Compound	Space group	System	Functional	Remark	Result	measured
tetragonal Cd2SeS	P-4m2, #115	-	SevenNet-0 (machine-learned potential)	-	volume 28 Å³/atom	-
orthorhombic Pb2Sn2S3Te	Pmmm, #47	-	PET-OMat-S (machine-learned potential)	-	energy of formation -0.4 eV/atom	-
rhombohedral HfTa2MoC4	R3m, #160	-	WC	doubtful: it includes the strain energy of another functional's geometry	energy of formation -0.7 eV/atom	-
HfZrN2	P-6m2	-	PBEsol	-	energy of formation -1.9 eV/atom	-
monoclinic MgCdZn4O6	P2/m, #10	-	MACE-MPA-0 (machine-learned potential)	-	shear modulus (Hill average) 53.14 GPa; Young's modulus (Hill average) 143.3 GPa; Poisson's ratio (Hill average) 0.348; longitudinal speed of sound in a polycrystal 5.969 km/s; transverse speed of sound in a polycrystal 2.882 km/s; elastic Debye temperature 437.8 K	-
antiperovskite Sc3AlC	-	-	PBE	-	density 3.143 g/cm³; mean distance to the nearest neighbour 2.443 Å; lattice constant a 4.512 Å; mean distance from the Sc site to its 2 nearest neighbours 2.256 Å	a = 4.48 Å (perovskite)
alpha-beryllium chloride	Ibam, #72	+2% biaxial strain in the (100) plane, other dimensions held	rVV10	-	lowest optical phonon at the zone centre (negative if imaginary) 73.25 cm⁻¹	-
orthorhombic Ti2SiGe	Pmmm, #47	-1% biaxial strain in the (001) plane	PBEsol	-	volume 15 Å³/atom	-
fergusonite yttrium niobate	-	-	r2SCAN	-	hole mass (harmonic mean over directions) 1.824 m_e	-
Mg2CdZnO4	P3m1	-	PBE+U	-	computed smallest direct gap 1.014 eV	-
Hf4ZrFeAs9	P4/n	-	PBE	-	volume 19 Å³/atom	-
tetragonal Al2PSb	P-4m2, #115	+2.4% shear strain between [110] and [001]	PBEsol	without LO-TO splitting	top optical phonon 384 cm-1	-
Ti	Fm-3m	-	RPBE	-	density of states within about 0.2 eV of the Fermi level 1.761 states/eV per atom; mean Fermi velocity 3.256 10⁵ m/s; shear modulus (Hill average) 37.18 GPa; Young's modulus (Hill average) 99.63 GPa; elastic constant C11 128.5 GPa; elastic constant C12 91.16 GPa	Ti (P63/mmc): Young's modulus = 110 GPa (approximate); Ti (α (hcp), P63/mmc): shear modulus = 45.6 GPa (293 K)
monoclinic Cd3ZnTe2Se2	Pm, #6	-2.25% biaxial strain in the (001) plane	PBEsol	-	volume 29 Å³/atom	-
CdSnS2	P4mm	-	LDA	doubtful: it includes the strain energy of another functional's geometry	energy of formation -0.3 eV/atom	-
tetragonal Pb2HfTiO6	P4mm, #99	-	PBEsol	-	energy of formation -2.5 eV/atom	-